First-principles data

1. PdZrTiHf (P4mm): DFT (PBEsol) bulk modulus 130 GPa